Cl-terminated Si(001)-(2×1), reaction SiH4(g) + Cl* → H* + SiH3Cl(g) (exchange with a surface group; the two bonds swap partners) at a surface Ge atom next to Si, cell cross-section 2.36 nm² parallel to the surface; r2SCAN+rVV10 (remark: not checked against measurements); ΔE<sub>ads</sub> before reaction (negative if bound) -0.13 eV
short-circuited Pd(111)/wurtzite AlN(0001)/Pd(111) capacitor, single-domain slab with 8 cation planes, fcc palladium strained to fit it, atomically abrupt interfaces, plane 1 at the tail end of the polarization vector; r2SCAN+rVV10 (remark: not checked against measurements); layer-averaged cation Bader charge (cation layer 1) 2.39 e; layer-averaged cation Bader charge (cation layer 2) 2.40 e; layer-averaged cation Bader charge (cation layer 3) 2.40 e; layer-averaged cation Bader charge (cation layer 4) 2.40 e; layer-averaged cation Bader charge (cation layer 5) 2.40 e; layer-averaged cation Bader charge (cation layer 6) 2.40 e
non-crystalline In–Ga–Zn oxide with [In]:[Ga]:[Zn] = 3:1:1, O atom (bonded to 3 In and 1 Ga; 3.20 Å from the defect) at interstitial H (charge -1; as a hydroxyl; nearest metals Zn at 2.5 Å, Ga at 2.5 Å, Zn at 2.5 Å, In at 2.6 Å and In at 2.8 Å); LAK on r2SCAN geometries (remark: such values missed their lab check; a learned potential made the glass; it may ionize in a larger cell; metals trap two of the electrons, and in HSE06 such forms are almost never as stable as charge +1; includes a lasting rearrangement of the glass); nuclear quadrupole coupling constant C_Q of ¹⁷O -2.51 MHz
reaction AlCl2(OH2)(g) + e⁻ → AlCl(OH2)⁺(g) + Cl⁻(g) + e⁻; B2GP-PLYP-D3(BJ)//ωB97X-D3(BJ) (remark: not checked against measurements); thermochemical threshold at 0 K 7.47 eV
non-crystalline In–Ga–Zn oxide with [In]:[Ga]:[Zn] = 2:1:3, O atom (bonded to 2 In and 1 Ga; 3.33 Å from the defect) at interstitial H (charge -1; as H on metal; nearest metals Zn at 1.6 Å, Zn at 1.9 Å, Zn at 2.8 Å, Zn at 3.0 Å and In at 3.1 Å); HSE06 on r2SCAN geometries (remark: such values missed their lab check; a learned potential made the glass; the structure isn't a minimum in HSE06; usually not the lowest form at this charge); nuclear quadrupole coupling constant C_Q of ¹⁷O 5.18 MHz
Cu [Fm-3m], relaxed (111)[11-2] shear, constant hydrostatic P = 8 GPa, stress and strain measured from the pressurized state; PBEsol (remark: not checked against measurements); theoretical shear strength at the first true-stress peak 2.80 GPa; critical engineering shear strain at the stress peak 12.2 %
unsupported (110) nanosheet comprising 8 cationic layers of orthorhombic Pca21-HfO<sub>2</sub>, c-axis polarization, 2 H<sub>2</sub>O added to each side of the slab, in-plane cell area 36 Å²; LDA on r2SCAN+rVV10 geometries (remark: not checked against measurements; sensitive to the arrangement of H); size of the vacuum-level shift from one face to the other 0.01 eV
an O vacancy near the interface of amorphous HfO2 on amorphous InGaZnO4, 0.8 Å into the amorphous HfO2 from interface 1, at a site bonded to 1 Ga + 2 Hf + 1 Zn; HISS (remark: one site in one model; shallow levels aren't counted; a nearby site is lower; a lower state of another sort isn't counted; includes a wider rearrangement of the stack; a lower structure may be missing); lowest-formation-energy charge state across the whole amorphous InGaZnO<sub>4</sub> band gap 2 e
otherwise H-covered Si(001)-2×1, reaction SiCl4(g) → SiCl3* + Cl* (dissociative adsorption) at the two atoms of one dimer (bare Si and bare Si), 2.36 nm² cell; r2SCAN+rVV10; difference in zero-point energy between the transition state and the adsorbed state 0.00 eV; difference in zero-point energy between the transition state and the separated reactants 0.00 eV; zero-point energy correction to the adsorption energy before reaction 0.01 eV; difference in zero-point energy between the product and the separated reactants (product minus reactants) 0.03 eV
gas-phase dissociative ionization e⁻ + Nb(NtBu)F2 → NbF2⁺ + NtBu + 2 e⁻; B2GP-PLYP-D3(BJ)//ωB97X-D3(BJ) (remark: not checked against measurements); thermochemical threshold at 0 K 13.56 eV
cleavage of the Si–Si bond in the Si cluster model SiH(SiH<sub>3</sub>)<sub>2</sub>-SiH<sub>3</sub> by aqueous NH<sub>2</sub>O⁻, 3 added explicit waters, c(etchant) = 1 mol/L, along the associative path; PBE0-D3(BJ)/SMD//B3LYP-D4 (remark: this method missed its lab check; no saddle was found, so a constrained structure stands in for it); free energy of the second transition state (Si–Si bond breaking) with respect to the isolated reactants at 25 °C 69.2 kJ/mol
CHCOH(ads) on Rh(111); optB88-vdW//rev-vdW-DF2 (remark: the same calculation in rev-vdW-DF2 missed its lab check on binding energies); free energy of adsorption with harmonic vibrational contributions at 200 °C and 10 Pa -2.00 eV; free energy of adsorption with harmonic vibrational contributions at 300 °C and 10 Pa -1.72 eV; free energy of adsorption with harmonic vibrational contributions at 400 °C and 10 Pa -1.45 eV